Simulation summary

formula  symmetry  case  functional  volume [Å3/atom]
HgTe5Zn4  R3m, No. 160  uniaxially strained by +3% along [1-100]  Stillinger-Weber (force field)  29.6
AsAuRb2  Cmcm, No. 63  -  AM05  33.0